First-principles data

pyrite-type PdS2 [Pa-3], Cl substituting for S, 1 in 16; DFT (PBE); energy of substitution: 0.5 eV
WTaS₃Se [No. 156], point defect As_Se, substitution level 1/4; DFT-LDA (remark: doubtful: it includes the strain energy of another functional's geometry); energy of substitution: 1.6 eV
Ti4C3 [R-3m], Hg substituting for Ti (site 2 of 2), 1 in 16; DFT (PBEsol); energy of substitution: 3.5 eV
C15 ZrV2 [Fd-3m], Ta substituting for V, 1 in 16; RPBE (remark: doubtful: it includes the strain energy of another functional's geometry); energy of substitution: 0.0 eV
Zr₃Ag₃In₂ [No. 25], point defect Zn_In (site 2 of 2), substitution level 1/8; r2SCAN meta-GGA (remark: doubtful: it includes the strain energy of another functional's geometry); energy of substitution: 0.6 eV
TaNb3C3 [R3m], V substituting for Ta, 1 in 4; r2SCAN meta-GGA; energy of substitution: 0.4 eV
Cu₂InAlO₄ [No. 164], point defect Zn_Al, substitution level 1/4; DFT (PBEsol) (remark: doubtful: it includes the strain energy of another functional's geometry); energy of substitution: 4.1 eV
CoAgAl₄ [No. 166], point defect Pd_Co, substitution level 1/4; DFT (PBE); energy of substitution: -0.9 eV
Mg3S2Te [P3m1], Al substituting for Mg (next to 1 S and 3 Te), 1 in 12; DFT-LDA (remark: doubtful: it includes the strain energy of another functional's geometry); energy of substitution: 1.6 eV
Zn₃S₂Se [No. 156], point defect Cd_Zn (site 6 of 6), substitution level 1/18; r2SCAN meta-GGA; energy of substitution: 0.6 eV
MgZn₂O₃ [No. 8], point defect Ga_Zn (site 2 of 4), substitution level 1/12; PET-OMat-S+D3(BJ) (machine-learned potential); energy of substitution: -0.3 eV
Heusler Co₂MnGa [No. 225], point defect Zn_Ga, substitution level 1/8; SevenNet-0 (machine-learned potential); energy of substitution: 0.7 eV
CoNi₃Si₈ [No. 65], point defect Li_Ni (site 1 of 2), substitution level 1/6; DFT (PBEsol); energy of substitution: 2.7 eV
cristobalite-type BPO₄ [No. 82], point defect Cd_B, substitution level 1/5; PET-OMat-S (machine-learned potential); energy of substitution: 5.0 eV
NbSnS₂Se₂ [No. 156], point defect Ta_Nb, substitution level 1/4; rev-vdW-DF2; energy of substitution: 0.1 eV
rammelsbergite (NiAs2) [Pnnm], Cu substituting for Ni, 1 in 8; DFT (PBE) (remark: doubtful: it includes the strain energy of another functional's geometry); energy of substitution: 1.1 eV